Relaxed structures from a DFT study of SiH2I2 adsorbed on fluorinated rutile TiO2(110), with 5.2 terminal F and 5.2 bridging F per nm²

They can include metastable forms and reference structures, such as a clean host or a free molecule. Learned potentials proposed many of the starting structures, and made any amorphous part.

A slab (F12H14I2O72SiTi36), relaxed in r2SCAN+rVV10 with the first 54 atoms held:
137
Lattice="10.9719 0 0 3.3121 10.4601 0 0 0 32" pbc="T T F"
H 0.694 0.504 5
H 3.074 2.247 5
H 5.455 3.991 5
H 7.835 5.734 5
H 10.216 7.477 5
H 12.597 9.221 5
H 6.2 1.511 5.433
O 2.484 1.582 5.391
O 4.865 3.325 5.391
H 8.581 3.255 5.433
H 10.962 4.998 5.433
O 7.245 5.068 5.391
H 2.371 6.741 5.433
O 9.626 6.812 5.391
H 4.751 8.485 5.433
O 12.007 8.555 5.391
H 7.132 10.228 5.433
O 3.415 10.299 5.391
O 6.676 0.872 6.001
O 9.057 2.615 6.001
O 11.438 4.358 6.001
O 2.846 6.102 6.001
O 5.227 7.845 6.001
O 7.608 9.588 6.001
Ti 0 0 7.27
Ti 5.486 0 7.27
O 9.032 0.152 7.27
O 4.321 1.591 7.27
Ti 2.381 1.743 7.27
Ti 7.867 1.743 7.27
O 11.413 1.895 7.27
O 6.701 3.335 7.27
Ti 4.761 3.487 7.27
Ti 10.247 3.487 7.27
O 2.821 3.639 7.27
O 9.082 5.078 7.27
Ti 1.656 5.23 7.27
Ti 7.142 5.23 7.27
O 5.202 5.382 7.27
O 11.463 6.821 7.27
Ti 4.037 6.973 7.27
Ti 9.523 6.973 7.27
O 7.583 7.125 7.27
O 2.871 8.565 7.27
Ti 6.417 8.717 7.27
Ti 11.903 8.717 7.27
O 9.963 8.869 7.27
O 5.252 10.308 7.27
O 6.676 0.872 8.538
O 9.057 2.615 8.538
O 11.438 4.358 8.538
O 2.846 6.102 8.538
O 5.227 7.845 8.538
O 7.608 9.588 8.538
O 2.407 1.734 9.28
O 4.787 3.477 9.28
O 7.167 5.22 9.28
O 9.549 6.964 9.279
O 11.928 8.708 9.28
O 3.337 10.45 9.28
O 8.62 0.723 10.53
Ti 6.68 0.852 10.497
O 4.761 0.997 10.543
O 11.002 2.466 10.528
Ti 9.062 2.595 10.499
O 7.143 2.742 10.545
O 2.409 4.209 10.53
Ti 11.441 4.339 10.501
O 9.523 4.485 10.543
O 4.79 5.952 10.529
Ti 2.85 6.081 10.498
O 11.903 6.227 10.544
O 7.171 7.696 10.527
Ti 5.23 7.825 10.499
O 3.312 7.971 10.544
O 9.552 9.439 10.528
Ti 7.611 9.568 10.498
O 5.692 9.714 10.544
Ti 1.158 0.825 10.575
Ti 3.539 2.567 10.571
Ti 5.921 4.312 10.572
Ti 8.3 6.055 10.574
Ti 10.681 7.798 10.57
Ti 13.063 9.542 10.571
O 2.394 1.739 11.822
O 4.776 3.48 11.822
O 7.155 5.226 11.82
O 9.537 6.967 11.821
O 11.918 8.709 11.82
O 3.325 10.457 11.82
O 6.695 0.855 12.517
O 9.084 2.605 12.521
O 11.455 4.342 12.526
O 2.864 6.084 12.521
O 5.246 7.828 12.519
O 7.626 9.571 12.519
Ti 5.453 0.055 13.709
Ti 7.833 1.8 13.703
Ti 10.217 3.537 13.726
Ti 12.595 5.286 13.715
Ti 4.004 7.027 13.712
Ti 6.384 8.771 13.71
O 9.031 0.167 13.799
O 4.358 1.551 13.758
O 11.414 1.912 13.816
O 6.747 3.3 13.759
O 2.822 3.653 13.823
O 9.119 5.041 13.787
O 5.196 5.395 13.807
O 11.497 6.783 13.777
O 7.58 7.139 13.802
O 2.909 8.528 13.768
O 9.963 8.886 13.798
O 5.286 10.266 13.764
Ti 10.948 0.041 13.905
Ti 2.36 1.784 13.904
Ti 4.738 3.531 13.894
Ti 7.121 5.273 13.906
Ti 9.497 7.018 13.898
Ti 11.878 8.764 13.894
F 6.689 0.868 15.014
F 9.066 2.596 15.018
F 11.454 4.357 15.025
F 2.856 6.109 15.018
F 5.24 7.837 15.018
F 7.621 9.583 15.017
F 4.856 3.394 15.644
F 2.451 1.648 15.651
F 7.165 5.184 15.658
F 9.555 6.953 15.655
F 11.951 8.674 15.65
F 3.359 10.404 15.656
H 11.633 6.622 17.234
I 2.648 4.24 18.061
I 9.587 4.306 18.151
Si 11.632 5.624 18.321
H 11.663 6.258 19.653

A slab (F12H14I2O72SiTi36), relaxed in r2SCAN+rVV10 with the first 54 atoms held:
137
Lattice="10.9719 0 0 3.3121 10.4601 0 0 0 32" pbc="T T F"
H 0.694 0.504 5
H 3.074 2.247 5
H 5.455 3.991 5
H 7.835 5.734 5
H 10.216 7.477 5
H 12.597 9.221 5
H 6.2 1.511 5.433
O 2.484 1.582 5.391
O 4.865 3.325 5.391
H 8.581 3.255 5.433
H 10.962 4.998 5.433
O 7.245 5.068 5.391
H 2.371 6.741 5.433
O 9.626 6.812 5.391
H 4.751 8.485 5.433
O 12.007 8.555 5.391
H 7.132 10.228 5.433
O 3.415 10.299 5.391
O 6.676 0.872 6.001
O 9.057 2.615 6.001
O 11.438 4.358 6.001
O 2.846 6.102 6.001
O 5.227 7.845 6.001
O 7.608 9.588 6.001
Ti 0 0 7.27
Ti 5.486 0 7.27
O 9.032 0.152 7.27
O 4.321 1.591 7.27
Ti 2.381 1.743 7.27
Ti 7.867 1.743 7.27
O 11.413 1.895 7.27
O 6.701 3.335 7.27
Ti 4.761 3.487 7.27
Ti 10.247 3.487 7.27
O 2.821 3.639 7.27
O 9.082 5.078 7.27
Ti 1.656 5.23 7.27
Ti 7.142 5.23 7.27
O 5.202 5.382 7.27
O 11.463 6.821 7.27
Ti 4.037 6.973 7.27
Ti 9.523 6.973 7.27
O 7.583 7.125 7.27
O 2.871 8.565 7.27
Ti 6.417 8.717 7.27
Ti 11.903 8.717 7.27
O 9.963 8.869 7.27
O 5.252 10.308 7.27
O 6.676 0.872 8.538
O 9.057 2.615 8.538
O 11.438 4.358 8.538
O 2.846 6.102 8.538
O 5.227 7.845 8.538
O 7.608 9.588 8.538
O 2.404 1.735 9.28
O 4.785 3.479 9.279
O 7.167 5.222 9.279
O 9.547 6.965 9.28
O 11.928 8.709 9.28
O 3.336 10.451 9.28
O 8.618 0.723 10.531
Ti 6.678 0.852 10.501
O 4.761 0.999 10.542
O 10.999 2.466 10.531
Ti 9.058 2.596 10.499
O 7.14 2.742 10.544
O 2.408 4.21 10.53
Ti 11.439 4.338 10.498
O 9.52 4.485 10.543
O 4.788 5.953 10.529
Ti 2.847 6.083 10.498
O 11.902 6.229 10.542
O 7.17 7.698 10.531
Ti 5.229 7.825 10.498
O 3.31 7.972 10.542
O 9.551 9.441 10.531
Ti 7.61 9.57 10.499
O 5.692 9.716 10.544
Ti 1.16 0.828 10.573
Ti 3.539 2.571 10.574
Ti 5.918 4.313 10.573
Ti 8.299 6.056 10.572
Ti 10.68 7.799 10.574
Ti 13.062 9.544 10.569
O 2.395 1.737 11.82
O 4.775 3.48 11.821
O 7.154 5.226 11.82
O 9.537 6.967 11.821
O 11.916 8.712 11.822
O 3.323 10.457 11.82
O 6.691 0.86 12.527
O 9.069 2.601 12.521
O 11.451 4.345 12.519
O 2.861 6.089 12.519
O 5.242 7.831 12.517
O 7.63 9.582 12.521
Ti 5.45 0.057 13.727
Ti 7.834 1.798 13.716
Ti 10.21 3.544 13.714
Ti 12.594 5.283 13.708
Ti 4.002 7.029 13.712
Ti 6.385 8.771 13.702
O 9.026 0.167 13.814
O 4.359 1.558 13.783
O 11.409 1.911 13.803
O 6.736 3.303 13.792
O 2.813 3.655 13.798
O 9.11 5.036 13.773
O 5.196 5.399 13.795
O 11.495 6.782 13.764
O 7.582 7.148 13.793
O 2.91 8.529 13.762
O 9.961 8.885 13.819
O 5.288 10.273 13.765
Ti 10.948 0.044 13.895
Ti 2.353 1.787 13.904
Ti 4.735 3.533 13.906
Ti 7.113 5.277 13.899
Ti 9.497 7.018 13.902
Ti 11.879 8.756 13.896
F 6.692 0.867 15.025
F 9.081 2.602 15.019
F 11.447 4.353 15.018
F 2.857 6.098 15.017
F 5.24 7.84 15.014
F 7.607 9.582 15.018
F 11.979 8.633 15.648
F 3.37 10.402 15.65
F 2.422 1.695 15.655
F 4.773 3.468 15.659
F 7.164 5.238 15.655
F 9.567 6.896 15.652
H 8.938 0.305 17.173
I 7.294 2.894 18.115
I 9.444 9.487 18.108
Si 8.011 0.572 18.288
H 8.652 0.365 19.601

A slab (F12H14I2O72SiTi36), relaxed in r2SCAN+rVV10 with the first 54 atoms held:
137
Lattice="10.9719 0 0 3.3121 10.4601 0 0 0 32" pbc="T T F"
H 0.694 0.504 5
H 3.074 2.247 5
H 5.455 3.991 5
H 7.835 5.734 5
H 10.216 7.477 5
H 12.597 9.221 5
H 6.2 1.511 5.433
O 2.484 1.582 5.391
O 4.865 3.325 5.391
H 8.581 3.255 5.433
H 10.962 4.998 5.433
O 7.245 5.068 5.391
H 2.371 6.741 5.433
O 9.626 6.812 5.391
H 4.751 8.485 5.433
O 12.007 8.555 5.391
H 7.132 10.228 5.433
O 3.415 10.299 5.391
O 6.676 0.872 6.001
O 9.057 2.615 6.001
O 11.438 4.358 6.001
O 2.846 6.102 6.001
O 5.227 7.845 6.001
O 7.608 9.588 6.001
Ti 0 0 7.27
Ti 5.486 0 7.27
O 9.032 0.152 7.27
O 4.321 1.591 7.27
Ti 2.381 1.743 7.27
Ti 7.867 1.743 7.27
O 11.413 1.895 7.27
O 6.701 3.335 7.27
Ti 4.761 3.487 7.27
Ti 10.247 3.487 7.27
O 2.821 3.639 7.27
O 9.082 5.078 7.27
Ti 1.656 5.23 7.27
Ti 7.142 5.23 7.27
O 5.202 5.382 7.27
O 11.463 6.821 7.27
Ti 4.037 6.973 7.27
Ti 9.523 6.973 7.27
O 7.583 7.125 7.27
O 2.871 8.565 7.27
Ti 6.417 8.717 7.27
Ti 11.903 8.717 7.27
O 9.963 8.869 7.27
O 5.252 10.308 7.27
O 6.676 0.872 8.538
O 9.057 2.615 8.538
O 11.438 4.358 8.538
O 2.846 6.102 8.538
O 5.227 7.845 8.538
O 7.608 9.588 8.538
O 2.405 1.735 9.28
O 4.785 3.478 9.28
O 7.166 5.221 9.279
O 9.547 6.965 9.28
O 11.928 8.709 9.279
O 3.337 10.451 9.28
O 8.619 0.724 10.531
Ti 6.679 0.853 10.499
O 4.76 0.999 10.542
O 11 2.467 10.531
Ti 9.059 2.597 10.499
O 7.141 2.743 10.543
O 2.408 4.209 10.531
Ti 11.44 4.339 10.501
O 9.522 4.486 10.544
O 4.788 5.953 10.531
Ti 2.847 6.082 10.499
O 11.901 6.228 10.542
O 7.17 7.697 10.529
Ti 5.229 7.826 10.498
O 3.311 7.972 10.544
O 9.551 9.44 10.53
Ti 7.61 9.57 10.498
O 5.692 9.716 10.542
Ti 1.158 0.827 10.571
Ti 3.541 2.57 10.571
Ti 5.92 4.314 10.574
Ti 8.301 6.058 10.57
Ti 10.68 7.799 10.576
Ti 13.06 9.542 10.571
O 2.394 1.739 11.822
O 4.775 3.48 11.82
O 7.154 5.226 11.819
O 9.537 6.967 11.821
O 11.917 8.709 11.82
O 3.325 10.457 11.82
O 6.694 0.861 12.52
O 9.075 2.606 12.521
O 11.453 4.347 12.527
O 2.855 6.084 12.521
O 5.245 7.833 12.517
O 7.625 9.576 12.519
Ti 5.453 0.054 13.709
Ti 7.831 1.802 13.713
Ti 10.213 3.54 13.716
Ti 12.592 5.287 13.727
Ti 4.002 7.026 13.703
Ti 6.382 8.773 13.71
O 9.029 0.168 13.803
O 4.36 1.556 13.764
O 11.411 1.913 13.815
O 6.744 3.303 13.773
O 2.817 3.654 13.819
O 9.113 5.043 13.791
O 5.191 5.397 13.793
O 11.494 6.782 13.782
O 7.579 7.144 13.795
O 2.905 8.528 13.765
O 9.961 8.889 13.799
O 5.286 10.268 13.762
Ti 10.946 0.042 13.896
Ti 2.358 1.784 13.896
Ti 4.734 3.53 13.903
Ti 7.114 5.278 13.899
Ti 9.495 7.018 13.907
Ti 11.878 8.762 13.904
F 6.688 0.868 15.018
F 9.071 2.595 15.019
F 11.446 4.349 15.026
F 2.862 6.107 15.018
F 5.237 7.838 15.014
F 7.618 9.584 15.017
F 2.45 1.655 15.648
F 4.833 3.43 15.652
F 7.139 5.22 15.655
F 9.549 6.964 15.659
F 11.95 8.671 15.655
F 3.362 10.395 15.65
H 11.297 2.061 17.142
I 2.394 4.334 18.108
I 9.328 4.393 18.126
Si 11.326 3.007 18.273
H 11.333 2.311 19.573

A slab (F12H14I2O72SiTi36), relaxed in r2SCAN+rVV10 with the first 54 atoms held:
137
Lattice="10.9719 0 0 3.3121 10.4601 0 0 0 32" pbc="T T F"
H 0.694 0.504 5
H 3.074 2.247 5
H 5.455 3.991 5
H 7.835 5.734 5
H 10.216 7.477 5
H 12.597 9.221 5
H 6.2 1.511 5.433
O 2.484 1.582 5.391
O 4.865 3.325 5.391
H 8.581 3.255 5.433
H 10.962 4.998 5.433
O 7.245 5.068 5.391
H 2.371 6.741 5.433
O 9.626 6.812 5.391
H 4.751 8.485 5.433
O 12.007 8.555 5.391
H 7.132 10.228 5.433
O 3.415 10.299 5.391
O 6.676 0.872 6.001
O 9.057 2.615 6.001
O 11.438 4.358 6.001
O 2.846 6.102 6.001
O 5.227 7.845 6.001
O 7.608 9.588 6.001
Ti 0 0 7.27
Ti 5.486 0 7.27
O 9.032 0.152 7.27
O 4.321 1.591 7.27
Ti 2.381 1.743 7.27
Ti 7.867 1.743 7.27
O 11.413 1.895 7.27
O 6.701 3.335 7.27
Ti 4.761 3.487 7.27
Ti 10.247 3.487 7.27
O 2.821 3.639 7.27
O 9.082 5.078 7.27
Ti 1.656 5.23 7.27
Ti 7.142 5.23 7.27
O 5.202 5.382 7.27
O 11.463 6.821 7.27
Ti 4.037 6.973 7.27
Ti 9.523 6.973 7.27
O 7.583 7.125 7.27
O 2.871 8.565 7.27
Ti 6.417 8.717 7.27
Ti 11.903 8.717 7.27
O 9.963 8.869 7.27
O 5.252 10.308 7.27
O 6.676 0.872 8.538
O 9.057 2.615 8.538
O 11.438 4.358 8.538
O 2.846 6.102 8.538
O 5.227 7.845 8.538
O 7.608 9.588 8.538
O 2.405 1.734 9.28
O 4.786 3.478 9.28
O 7.166 5.221 9.28
O 9.547 6.964 9.28
O 11.928 8.708 9.28
O 3.337 10.451 9.28
O 8.62 0.723 10.53
Ti 6.678 0.853 10.498
O 4.76 0.999 10.543
O 11 2.466 10.531
Ti 9.06 2.595 10.499
O 7.141 2.742 10.544
O 2.408 4.209 10.529
Ti 11.44 4.339 10.501
O 9.522 4.485 10.544
O 4.789 5.953 10.53
Ti 2.847 6.082 10.499
O 11.901 6.228 10.543
O 7.17 7.696 10.529
Ti 5.23 7.825 10.498
O 3.31 7.971 10.545
O 9.551 9.44 10.528
Ti 7.611 9.568 10.498
O 5.692 9.715 10.543
Ti 1.16 0.826 10.569
Ti 3.539 2.57 10.576
Ti 5.919 4.312 10.572
Ti 8.301 6.056 10.57
Ti 10.681 7.8 10.573
Ti 13.061 9.542 10.573
O 2.393 1.74 11.822
O 4.772 3.483 11.82
O 7.157 5.224 11.82
O 9.537 6.968 11.821
O 11.915 8.713 11.82
O 3.326 10.454 11.821
O 6.695 0.857 12.519
O 9.077 2.602 12.521
O 11.456 4.346 12.526
O 2.856 6.082 12.521
O 5.245 7.831 12.517
O 7.627 9.574 12.519
Ti 5.452 0.056 13.71
Ti 7.832 1.798 13.712
Ti 10.21 3.544 13.716
Ti 12.595 5.282 13.726
Ti 4 7.03 13.703
Ti 6.382 8.773 13.71
O 9.032 0.172 13.807
O 4.361 1.556 13.765
O 11.409 1.909 13.823
O 6.736 3.298 13.769
O 2.815 3.653 13.816
O 9.119 5.044 13.779
O 5.198 5.397 13.799
O 11.497 6.785 13.788
O 7.577 7.141 13.798
O 2.901 8.521 13.759
O 9.962 8.886 13.801
O 5.291 10.271 13.758
Ti 10.945 0.044 13.894
Ti 2.356 1.784 13.904
Ti 4.737 3.53 13.905
Ti 7.113 5.277 13.894
Ti 9.496 7.021 13.899
Ti 11.877 8.759 13.906
F 6.688 0.866 15.018
F 9.056 2.618 15.018
F 11.443 4.35 15.025
F 2.871 6.097 15.017
F 5.235 7.841 15.014
F 7.619 9.583 15.017
F 3.384 10.352 15.643
F 2.46 1.659 15.651
F 4.812 3.436 15.656
F 7.178 5.184 15.65
F 9.542 6.95 15.655
F 11.951 8.693 15.658
H 9.232 4.864 17.235
I 10.902 2.251 18.065
I 12.06 6.117 18.143
Si 10.186 4.566 18.32
H 9.575 4.731 19.653

A slab (F12H14I2O72SiTi36), relaxed in r2SCAN+rVV10 with the first 54 atoms held:
137
Lattice="10.9719 0 0 3.3121 10.4601 0 0 0 32" pbc="T T F"
H 0.694 0.504 5
H 3.074 2.247 5
H 5.455 3.991 5
H 7.835 5.734 5
H 10.216 7.477 5
H 12.597 9.221 5
H 6.2 1.511 5.433
O 2.484 1.582 5.391
O 4.865 3.325 5.391
H 8.581 3.255 5.433
H 10.962 4.998 5.433
O 7.245 5.068 5.391
H 2.371 6.741 5.433
O 9.626 6.812 5.391
H 4.751 8.485 5.433
O 12.007 8.555 5.391
H 7.132 10.228 5.433
O 3.415 10.299 5.391
O 6.676 0.872 6.001
O 9.057 2.615 6.001
O 11.438 4.358 6.001
O 2.846 6.102 6.001
O 5.227 7.845 6.001
O 7.608 9.588 6.001
Ti 0 0 7.27
Ti 5.486 0 7.27
O 9.032 0.152 7.27
O 4.321 1.591 7.27
Ti 2.381 1.743 7.27
Ti 7.867 1.743 7.27
O 11.413 1.895 7.27
O 6.701 3.335 7.27
Ti 4.761 3.487 7.27
Ti 10.247 3.487 7.27
O 2.821 3.639 7.27
O 9.082 5.078 7.27
Ti 1.656 5.23 7.27
Ti 7.142 5.23 7.27
O 5.202 5.382 7.27
O 11.463 6.821 7.27
Ti 4.037 6.973 7.27
Ti 9.523 6.973 7.27
O 7.583 7.125 7.27
O 2.871 8.565 7.27
Ti 6.417 8.717 7.27
Ti 11.903 8.717 7.27
O 9.963 8.869 7.27
O 5.252 10.308 7.27
O 6.676 0.872 8.538
O 9.057 2.615 8.538
O 11.438 4.358 8.538
O 2.846 6.102 8.538
O 5.227 7.845 8.538
O 7.608 9.588 8.538
O 2.389 1.726 9.308
O 4.774 3.471 9.295
O 7.169 5.226 9.295
O 9.553 6.971 9.308
O 11.921 8.707 9.324
O 3.332 10.452 9.324
Ti 5.969 4.349 10.402
O 8.62 0.726 10.549
Ti 6.686 0.865 10.48
O 4.755 1.01 10.549
Ti 3.493 2.537 10.529
Ti 9.07 2.609 10.481
O 7.131 2.759 10.545
O 2.417 4.204 10.539
Ti 11.451 4.349 10.482
O 9.515 4.497 10.549
O 4.801 5.941 10.534
Ti 2.861 6.09 10.481
Ti 8.445 6.163 10.523
O 7.177 7.689 10.539
Ti 5.242 7.835 10.482
Ti 7.622 9.578 10.481
Ti 13.117 9.585 10.537
O 11.002 2.465 10.553
O 11.901 6.236 10.565
O 3.311 7.975 10.559
O 9.555 9.439 10.553
O 5.689 9.72 10.564
Ti 1.165 0.832 10.671
Ti 10.784 7.876 10.662
O 4.786 3.49 11.83
O 7.148 5.215 11.831
O 2.405 1.746 11.854
O 9.525 6.961 11.858
O 11.922 8.714 11.864
O 3.323 10.453 11.865
O 6.684 0.871 12.531
O 9.069 2.617 12.534
O 11.453 4.345 12.538
O 2.872 6.081 12.533
O 5.25 7.826 12.534
O 7.623 9.577 12.538
Ti 4.771 3.476 13.613
Ti 7.161 5.222 13.612
Ti 7.892 1.721 13.716
Ti 10.28 3.456 13.738
Ti 12.629 5.242 13.727
Ti 4.048 6.97 13.729
Ti 6.415 8.729 13.732
Ti 8.826 10.431 13.73
O 9.028 0.17 13.834
O 11.419 1.919 13.846
O 11.487 6.78 13.831
O 2.908 8.528 13.833
O 9.952 8.881 13.833
O 5.296 10.282 13.84
O 4.371 1.591 13.869
O 6.721 3.315 13.867
O 2.855 3.661 13.873
O 9.081 5.04 13.873
O 5.214 5.382 13.864
O 7.561 7.106 13.871
Ti 2.417 1.751 14.004
Ti 9.515 6.953 13.956
Ti 11.921 8.706 13.962
Ti 3.328 10.448 13.966
F 6.695 0.871 15.058
F 9.059 2.604 15.058
F 11.454 4.356 15.057
F 2.865 6.096 15.058
F 5.239 7.832 15.06
F 7.624 9.58 15.055
F 9.532 6.973 15.742
F 11.913 8.699 15.722
F 3.33 10.45 15.725
F 2.416 1.741 15.763
F 4.938 3.592 15.948
F 7.019 5.051 15.959
Si 6.124 4.111 16.915
H 6.891 2.939 17.323
H 9.771 5.731 17.251
I 9.739 4.534 18.346
I 5.153 5.46 18.613

A slab (F12H14I2O72SiTi36, net moment 1 μB), relaxed in r2SCAN+rVV10 with the first 54 atoms held:
137
Lattice="10.9719 0 0 3.3121 10.4601 0 0 0 32" pbc="T T F"
H 0.694 0.504 5
H 3.074 2.247 5
H 5.455 3.991 5
H 7.835 5.734 5
H 10.216 7.477 5
H 12.597 9.221 5
H 6.2 1.511 5.433
O 2.484 1.582 5.391
O 4.865 3.325 5.391
H 8.581 3.255 5.433
H 10.962 4.998 5.433
O 7.245 5.068 5.391
H 2.371 6.741 5.433
O 9.626 6.812 5.391
H 4.751 8.485 5.433
O 12.007 8.555 5.391
H 7.132 10.228 5.433
O 3.415 10.299 5.391
O 6.676 0.872 6.001
O 9.057 2.615 6.001
O 11.438 4.358 6.001
O 2.846 6.102 6.001
O 5.227 7.845 6.001
O 7.608 9.588 6.001
Ti 0 0 7.27
Ti 5.486 0 7.27
O 9.032 0.152 7.27
O 4.321 1.591 7.27
Ti 2.381 1.743 7.27
Ti 7.867 1.743 7.27
O 11.413 1.895 7.27
O 6.701 3.335 7.27
Ti 4.761 3.487 7.27
Ti 10.247 3.487 7.27
O 2.821 3.639 7.27
O 9.082 5.078 7.27
Ti 1.656 5.23 7.27
Ti 7.142 5.23 7.27
O 5.202 5.382 7.27
O 11.463 6.821 7.27
Ti 4.037 6.973 7.27
Ti 9.523 6.973 7.27
O 7.583 7.125 7.27
O 2.871 8.565 7.27
Ti 6.417 8.717 7.27
Ti 11.903 8.717 7.27
O 9.963 8.869 7.27
O 5.252 10.308 7.27
O 6.676 0.872 8.538
O 9.057 2.615 8.538
O 11.438 4.358 8.538
O 2.846 6.102 8.538
O 5.227 7.845 8.538
O 7.608 9.588 8.538
O 2.388 1.726 9.312
O 4.774 3.471 9.299
O 7.17 5.226 9.299
O 9.553 6.972 9.312
O 11.92 8.707 9.328
O 3.332 10.452 9.328
Ti 5.969 4.349 10.402
Ti 6.685 0.866 10.479
Ti 3.492 2.537 10.53
Ti 9.07 2.609 10.48
O 7.131 2.759 10.546
O 2.416 4.204 10.54
Ti 11.45 4.35 10.481
O 9.516 4.497 10.55
O 4.801 5.941 10.536
Ti 2.861 6.089 10.48
Ti 8.445 6.163 10.524
O 7.177 7.689 10.54
Ti 5.242 7.835 10.481
Ti 7.622 9.578 10.479
Ti 13.117 9.585 10.537
O 8.62 0.726 10.551
O 4.755 1.01 10.55
O 11.001 2.465 10.555
O 11.901 6.235 10.568
O 3.311 7.975 10.561
O 9.555 9.44 10.555
O 5.689 9.72 10.566
Ti 1.165 0.832 10.674
Ti 10.784 7.876 10.664
O 4.786 3.49 11.834
O 7.147 5.214 11.834
O 2.405 1.746 11.858
O 9.524 6.96 11.862
O 11.921 8.714 11.867
O 3.322 10.452 11.868
O 6.683 0.871 12.533
O 9.068 2.617 12.535
O 11.453 4.344 12.54
O 2.873 6.08 12.535
O 5.25 7.825 12.536
O 7.623 9.577 12.539
Ti 4.771 3.476 13.615
Ti 7.161 5.221 13.614
Ti 7.892 1.721 13.716
Ti 10.28 3.456 13.739
Ti 12.63 5.242 13.728
Ti 4.048 6.971 13.729
Ti 6.415 8.728 13.733
Ti 8.826 10.43 13.731
O 9.027 0.17 13.837
O 11.419 1.919 13.849
O 11.487 6.779 13.833
O 2.908 8.527 13.836
O 9.951 8.881 13.836
O 5.296 10.281 13.842
O 4.371 1.591 13.872
O 6.72 3.315 13.87
O 2.855 3.66 13.876
O 9.081 5.039 13.876
O 5.215 5.381 13.867
O 7.561 7.106 13.874
Ti 2.417 1.75 14.004
Ti 9.515 6.952 13.957
Ti 11.921 8.706 13.962
Ti 3.328 10.448 13.966
F 6.694 0.871 15.058
F 9.058 2.604 15.059
F 11.454 4.355 15.058
F 2.865 6.095 15.059
F 5.239 7.831 15.061
F 7.624 9.58 15.056
F 9.534 6.972 15.743
F 11.914 8.699 15.722
F 3.329 10.45 15.725
F 2.416 1.74 15.764
F 4.936 3.591 15.95
F 7.019 5.049 15.961
Si 6.125 4.105 16.915
H 9.777 5.724 17.243
H 6.891 2.932 17.317
I 9.733 4.529 18.339
I 5.159 5.448 18.621
